r2SCAN run on amorphous In-Ga oxide (In:Ga = 1:1), Ga atom (bonded to 4 O; 3.02 Å from the defect) at interstitial H (charge -1; as H on metal; nearest metals Ga at 1.6 Å, In at 1.9 Å, Ga at 2.7 Å, In at 2.9 Å and Ga at 3.0 Å) (remark: such values missed their lab check; a learned potential made the glass; usually not the lowest form at this charge) finished: quadrupole coupling C_Q of ⁷¹Ga = -20.8 MHz, field-gradient asymmetry η = 0.67
HSE06 on r2SCAN geometries run on a-InGaZnO4 cooled at a rate of 3 × 10¹² K/s, Ga atom (bonded to 5 O at 1.85 to 2.13 Å), defect-free, quenched sample 5 (remark: such values missed their lab check; a learned potential made the glass) finished: quadrupole coupling C_Q of ⁷¹Ga = 26.7 MHz
LAK on r2SCAN geometries run on a-In–Ga–Zn–O with cation ratio In:Ga:Zn = 1:2:1, Ga atom (neighbours O at 1.81, 1.82 and 1.90 Å; H at 1.61 Å; nearest metal Zn at 2.77 Å; 1.61 Å from the defect) at an O vacancy holding one H (charge +1; as H on metal; the missing O was bonded to 1 In, 2 Ga and 1 Zn; nearest metals Ga at 1.8 Å, Ga at 2.1 Å, In at 2.2 Å, Zn at 2.4 Å and Zn at 3.6 Å) (remark: such values missed their lab check; a learned potential made the glass) finished: quadrupole coupling C_Q of ⁷¹Ga = -24.5 MHz, field-gradient asymmetry η = 0.77
r2SCAN run on a-In–Ga–Zn–O with cation ratio In:Ga:Zn = 1:1:2, Ga atom (bonded to 4 O at 1.82 to 1.91 Å), defect-free, quenched sample 2 (remark: such values missed their lab check; a learned potential made the glass; the sign means little, as η is near 1) finished: quadrupole coupling C_Q of ⁷¹Ga = -12.8 MHz, field-gradient asymmetry η = 0.98
LAK on r2SCAN geometries run on a-In–Ga–Zn–O with cation ratio In:Ga:Zn = 1:3:6, Ga atom (neighbours O at 1.80, 1.82, 1.85 and 2.01 Å; nearest metal Zn at 2.87 Å; 2.4 Å from the defect) at interstitial H (charge +1; as a hydroxyl; nearest metals Ga at 2.4 Å, In at 2.6 Å, In at 2.6 Å, Zn at 2.7 Å and Zn at 2.9 Å) (remark: such values missed their lab check; a learned potential made the glass) finished: quadrupole coupling C_Q of ⁷¹Ga = 29.8 MHz, field-gradient asymmetry η = 0.27
LAK on r2SCAN geometries run on a-In–Ga–Zn–O with cation ratio In:Ga:Zn = 2:1:2, Ga atom (bonded to 4 O at 1.82 to 1.88 Å), defect-free, quenched sample 4 (remark: such values missed their lab check; a learned potential made the glass; the sign means little, as η is near 1) finished: quadrupole coupling C_Q of ⁷¹Ga = -12.4 MHz
LAK on r2SCAN geometries run on a-In–Ga–Zn–O with cation ratio In:Ga:Zn = 4:2:3, Ga atom (bonded to 4 O; 3.02 Å from the defect) at an O vacancy (charge 0; the missing O was bonded to 3 In; nearest metals In at 1.6 Å, In at 2.0 Å, In at 2.2 Å, Ga at 3.0 Å and Zn at 3.2 Å) (remark: such values missed their lab check; a learned potential made the glass) finished: quadrupole coupling C_Q of ⁷¹Ga = 9.5 MHz
r2SCAN run on a-In–Ga–Zn–O with cation ratio In:Ga:Zn = 5:1:3, Ga atom (bonded to 5 O; to 4 O without the defect; 3.51 Å from the defect) at interstitial H (charge -1; as a hydroxyl; nearest metals In at 2.5 Å, In at 2.6 Å, In at 2.6 Å, In at 2.7 Å and Zn at 3.4 Å) (remark: such values missed their lab check; a learned potential made the glass; it may ionize in a larger cell; metals trap two of the electrons, and in HSE06 such forms are almost never as stable as charge +1; includes a lasting rearrangement of the glass) finished: quadrupole coupling C_Q of ⁷¹Ga = -7.9 MHz, field-gradient asymmetry η = 0.76